tetragonal Ce2Pt3ZnSi4 (P-4m2, no. 115) / r²SCAN / ρ: 9.70 g/cm^3 / energy relative to competing phases: -28 meV atom⁻¹ / energy of cohesion: 5.56 eV atom⁻¹ / DOS at the Fermi level: 0.56 per eV per atom
trigonal ZrMo2O8 (P-3m1, no. 164) / r²SCAN / ρ: 3.71 g/cm^3 / energy relative to competing phases: 6 meV atom⁻¹ / energy of cohesion: 6.14 eV atom⁻¹; vs experimental value: ZrMo2O8 (phase not stated): density = 3.9 g/cm³
rhombohedral Pb2Mn3O8 (R-3m, no. 166) / r²SCAN+rVV10 / ρ: 6.79 g/cm^3 / energy relative to competing phases: 52 meV atom⁻¹ / energy of cohesion: 4.84 eV atom⁻¹
trigonal Cs3PrSb2O6 (P-3m1, no. 164) / r²SCAN / ρ: 5.21 g/cm^3 / energy relative to competing phases: -40 meV atom⁻¹
monoclinic Ag2ZnGeSeS3 (Cm, no. 8) / r²SCAN+rVV10 / ρ: 5.03 g/cm^3 / energy relative to competing phases: 37 meV atom⁻¹ / energy of cohesion: 3.42 eV atom⁻¹
orthorhombic Sc2Co3Ge5 (Cmc21, no. 36) / GGA-PBEsol / ρ: 7.22 g/cm^3 / energy relative to competing phases: 13 meV atom⁻¹ / DOS at the Fermi level: 0.47 per eV per atom
rhombohedral Sb2TeS2 (R3m, no. 160) / rev-vdW-DF2 / ρ: 5.39 g/cm^3 / energy relative to competing phases: 25 meV atom⁻¹
Na3As-type Na3P / r²SCAN+rVV10 / ρ: 1.83 g/cm^3 / energy relative to competing phases: -176 meV atom⁻¹ / energy of cohesion: 2.22 eV atom⁻¹; vs experimental value: density = 1.75 g/cm³ (X-ray density)
Co2In2GeO8 (C2/m) / r²SCAN / ρ: 6.64 g/cm^3 / energy relative to competing phases: 28 meV atom⁻¹ / energy of cohesion: 4.76 eV atom⁻¹
monoclinic LaPr7Nb8O32 (C2, no. 5) / r²SCAN / ρ: 6.01 g/cm^3 / energy relative to competing phases: 0 meV atom⁻¹
SrCa3Pt (Pbcm) / r²SCAN / ρ: 3.78 g/cm^3 / energy relative to competing phases: 27 meV atom⁻¹ / energy of cohesion: 3.24 eV atom⁻¹ / DOS at the Fermi level: 0.48 per eV per atom
tetragonal ScRuZn2 (I4/mmm, no. 139) / r²SCAN / ρ: 7.68 g/cm^3 / energy relative to competing phases: -23 meV atom⁻¹ / energy of cohesion: 3.75 eV atom⁻¹ / DOS at the Fermi level: 0.34 per eV per atom
orthorhombic AgGaTeSe (I212121, no. 24) / r²SCAN / ρ: 5.76 g/cm^3 / energy relative to competing phases: 13 meV atom⁻¹ / energy of cohesion: 3.05 eV atom⁻¹
rhombohedral LiAg3In (R-3m, no. 166) / r²SCAN / ρ: 8.36 g/cm^3 / energy relative to competing phases: 46 meV atom⁻¹ / energy of cohesion: 2.65 eV atom⁻¹ / DOS at the Fermi level: 0.27 per eV per atom
orthorhombic AlTaCl8 (Cmcm, no. 63) / r²SCAN+rVV10 / ρ: 3.05 g/cm^3 / energy relative to competing phases: 23 meV atom⁻¹ / energy of cohesion: 3.97 eV atom⁻¹
Sr5Cr5O14 (R-3m) / r²SCAN+U / ρ: 5.07 g/cm^3 / energy relative to competing phases: 19 meV atom⁻¹ / DOS at the Fermi level: 0.39 per eV per atom
ThFeAsN (P4/nmm) / BEEF-vdW / ρ: 8.72 g/cm^3 / energy relative to competing phases: -71 meV atom⁻¹ / DOS at the Fermi level: 0.10 per eV per atom
Ti3SiN (Cmcm) / r²SCAN+rVV10 / ρ: 4.77 g/cm^3 / energy relative to competing phases: -39 meV atom⁻¹ / energy of cohesion: 6.20 eV atom⁻¹ / DOS at the Fermi level: 0.46 per eV per atom
La3BiO (Pm-3m) / r²SCAN+rVV10 / ρ: 8.27 g/cm^3 / energy relative to competing phases: 101 meV atom⁻¹ / energy of cohesion: 5.31 eV atom⁻¹ / DOS at the Fermi level: 1.01 per eV per atom
CoNb3S6 (P6322) / r²SCAN / ρ: 5.04 g/cm^3 / energy relative to competing phases: -14 meV atom⁻¹ / energy of cohesion: 5.38 eV atom⁻¹ / DOS at the Fermi level: 0.37 per eV per atom; vs experimental value: density = 5.14 g/cm³ (X-ray)
orthorhombic Pt15OsSe16 (Fmm2, no. 42) / r²SCAN / ρ: 10.50 g/cm^3 / energy relative to competing phases: 98 meV atom⁻¹ / energy of cohesion: 4.47 eV atom⁻¹
monoclinic Zr5O2 (C2/c, no. 15) / r²SCAN / ρ: 6.77 g/cm^3 / energy relative to competing phases: 6 meV atom⁻¹ / energy of cohesion: 6.59 eV atom⁻¹ / DOS at the Fermi level: 0.34 per eV per atom
SrPt4Bi12 (Im-3) / r²SCAN+rVV10 / ρ: 11.45 g/cm^3 / energy of cohesion: 3.63 eV atom⁻¹ / DOS at the Fermi level: 0.51 per eV per atom
tetragonal CoPt8 (I4/mmm, no. 139) / r²SCAN / ρ: 20.00 g/cm^3 / energy relative to competing phases: -6 meV atom⁻¹ / energy of cohesion: 5.63 eV atom⁻¹ / DOS at the Fermi level: 1.04 per eV per atom